unsupported 8-cation-layer (011) slab cleaved from ferroelectric o-ZrO2 (Pca21), P along [001], double-sided H2O adsorption (4 per face) with 1 H⁺ removed at P+ and re-adsorbed at P−, all per 38 Å² cell by r2SCAN+rVV10 (remark: not checked against measurements) => deviation of the cation interplanar spacing d_1,2 from its bulk value (planes indexed from the surface with positive polarization charge) -7.3 %, deviation of the cation interplanar spacing d_2,3 from its bulk value (planes indexed from the surface with positive polarization charge) 3.4 %, deviation of the cation interplanar spacing d_3,4 from its bulk value (planes indexed from the surface with positive polarization charge) -1.2 %, deviation of the cation interplanar spacing d_4,5 from its bulk value (planes indexed from the surface with positive polarization charge) 0.4 %, deviation of the cation interplanar spacing d_5,6 from its bulk value (planes indexed from the surface with positive polarization charge) -0.3 %, deviation of the cation interplanar spacing d_6,7 from its bulk value (planes indexed from the surface with positive polarization charge) 0.7 %
unsupported 6-cation-layer Hf0.5Zr0.5O2 (001) slab cleaved from the tetragonal P42/nmc phase, 1 H2O adsorbed on each side of the slab per 26 Å² cell, Hf and Zr on alternating planes, indexed to a 3.6 × 3.6 × 5.2 Å bulk cell by r2SCAN+rVV10 (remark: not checked against measurements; the film left that phase as it relaxed, and what it became depends on the search; sensitive to the arrangement of H) => relative change in interlayer spacing from the bulk value for cation layers 1 and 2 (layer 1 at the face with the higher vacuum level) 1.2 %, relative change in interlayer spacing from the bulk value for cation layers 2 and 3 (layer 1 at the face with the higher vacuum level) 1.6 %, relative change in interlayer spacing from the bulk value for cation layers 3 and 4 (layer 1 at the face with the higher vacuum level) 1.4 %, relative change in interlayer spacing from the bulk value for cation layers 4 and 5 (layer 1 at the face with the higher vacuum level) 1.5 %, relative change in interlayer spacing from the bulk value for cation layers 5 and 6 (layer 1 at the face with the higher vacuum level) 1.2 %
unsupported 8-cation-layer (011) slab cleaved from ferroelectric o-HfO2 (Pca21), bulk P along [001], HCl surface density of 1 per 37 Å² on each of the two faces by r2SCAN+rVV10 (remark: not checked against measurements; it may have no barrier to the lower form; only metastable) => deviation of the cation interplanar spacing d_1,2 from its bulk value (planes indexed from the surface with positive polarization charge) -18.1 %, deviation of the cation interplanar spacing d_2,3 from its bulk value (planes indexed from the surface with positive polarization charge) 10.4 %, deviation of the cation interplanar spacing d_3,4 from its bulk value (planes indexed from the surface with positive polarization charge) -3.0 %, deviation of the cation interplanar spacing d_4,5 from its bulk value (planes indexed from the surface with positive polarization charge) 4.8 %, deviation of the cation interplanar spacing d_5,6 from its bulk value (planes indexed from the surface with positive polarization charge) -4.1 %, deviation of the cation interplanar spacing d_6,7 from its bulk value (planes indexed from the surface with positive polarization charge) 7.1 %